crystal & space group & system & method & volume per atom [Å³/atom] \\
\hline
KHClI & Pm & at 2 GPa & PET-OMat-S (machine-learned potential) & 28 \\
Ba2Bi2O2S3 & C2/m & - & SevenNet-0 (machine-learned potential) & 26 \\